First-principles data

- Al4Te3S3 (#8): PET-OMat-S (machine-learned potential) Voigt–Reuss–Hill shear modulus 18.05 GPa, aggregate Young's modulus Y (VRH) 44.42 GPa, highest Γ-point phonon frequency of the simulation cell 441.3 cm^-1, formation energy referenced to the I41md phases of Al2S3 and Al2Te3 -14.14 meV/atom, isotropic Poisson ratio (VRH) 0.230, vL (polycrystal) 3.894 km/s
- Be7MgC4 (#215): PET-MAD-S 1.6 (machine-learned potential) Voigt–Reuss–Hill shear modulus 136.4 GPa, aggregate Young's modulus Y (VRH) 322.6 GPa, highest Γ-point phonon frequency of the simulation cell 880.9 cm^-1, formation energy referenced to the Fm-3m phases of Mg2C and Be2C 161.3 meV/atom, isotropic Poisson ratio (VRH) 0.182, vL (polycrystal) 11.89 km/s
- Al2Au6PdNi7 (#5): EAM (force field) Voigt–Reuss–Hill shear modulus 37.21 GPa, aggregate Young's modulus Y (VRH) 101.7 GPa, highest Γ-point phonon frequency of the simulation cell 286.8 cm^-1, formation energy referenced to the I4/mmm phases of Pd4Au3Al and Ni4Au3Al 3.825 meV/atom, isotropic Poisson ratio (VRH) 0.366, vL (polycrystal) 3.731 km/s
- VTiO4 (#12): PET-OMat-S (machine-learned potential) Voigt–Reuss–Hill shear modulus 56.71 GPa, aggregate Young's modulus Y (VRH) 152.2 GPa, isotropic Poisson ratio (VRH) 0.342, vL (polycrystal) 7.994 km/s, vt (polycrystal) 3.914 km/s, ΘD (elastic) 569.0 K
- Ni2SnAs (Pmmn): MACE-MPA-0 (machine-learned potential) Voigt–Reuss–Hill shear modulus 49.57 GPa, aggregate Young's modulus Y (VRH) 130.4 GPa, isotropic Poisson ratio (VRH) 0.316, vL (polycrystal) 4.756 km/s, vt (polycrystal) 2.468 km/s, ΘD (elastic) 327.3 K
- Zr4Ta2NiGe2 (Amm2): PET-OMat-S (machine-learned potential) Voigt–Reuss–Hill shear modulus 68.01 GPa, aggregate Young's modulus Y (VRH) 175.6 GPa, highest Γ-point phonon frequency of the simulation cell 250.4 cm^-1, formation energy referenced to the P-62m phases of Zr6NiGe2 and Ta6NiGe2 74.63 meV/atom, isotropic Poisson ratio (VRH) 0.291, vL (polycrystal) 4.998 km/s
- NiCu3O4 (#69): MACE-MPA-0 (machine-learned potential) Voigt–Reuss–Hill shear modulus 31.35 GPa, aggregate Young's modulus Y (VRH) 87.06 GPa, highest Γ-point phonon frequency of the simulation cell 482.6 cm^-1, formation energy referenced to the P42/mmc phases of CuO and NiO -24.40 meV/atom, isotropic Poisson ratio (VRH) 0.388, vL (polycrystal) 5.400 km/s
- Bi2I5Br (P1): PET-OMAD-S+D3(BJ) (machine-learned potential) Voigt–Reuss–Hill shear modulus 8.03 GPa, aggregate Young's modulus Y (VRH) 20.65 GPa, highest Γ-point phonon frequency of the simulation cell 145.4 cm^-1, formation energy referenced to the R-3 phases of BiBr3 and BiI3 1.785 meV/atom, isotropic Poisson ratio (VRH) 0.286
- In5AlP2As3Sb (#6): PET-OMAD-S (machine-learned potential) Voigt–Reuss–Hill shear modulus 25.56 GPa, aggregate Young's modulus Y (VRH) 66.52 GPa, highest Γ-point phonon frequency of the simulation cell 356.8 cm^-1, formation energy referenced to the Pmm2 phases of In6P2As3Sb and Al6P2As3Sb 5.082 meV/atom, isotropic Poisson ratio (VRH) 0.301, calculated Vickers hardness (empirical relation) 3.860 GPa
- Mg8In6AlCd (I4/mmm): MACE-MPA-0 (machine-learned potential) Voigt–Reuss–Hill shear modulus 13.33 GPa, aggregate Young's modulus Y (VRH) 36.03 GPa, highest Γ-point phonon frequency of the simulation cell 207.2 cm^-1, formation energy referenced to the P4/mmm phases of Mg4In3Cd and Mg4In3Al 3.802 meV/atom, isotropic Poisson ratio (VRH) 0.351, vL (polycrystal) 3.534 km/s
- PdSr2Ba (#63): MACE-MPA-0 (machine-learned potential) Voigt–Reuss–Hill shear modulus 9.23 GPa, aggregate Young's modulus Y (VRH) 23.94 GPa, isotropic Poisson ratio (VRH) 0.297, vL (polycrystal) 2.757 km/s, vt (polycrystal) 1.482 km/s, ΘD (elastic) 142.4 K
- Hg2BeTe3 (#156): PET-OMat-S (machine-learned potential) Voigt–Reuss–Hill shear modulus 15.53 GPa, aggregate Young's modulus Y (VRH) 41.04 GPa, c11 56.32 GPa, c12 26.51 GPa, c13 26.17 GPa, c33 77.98 GPa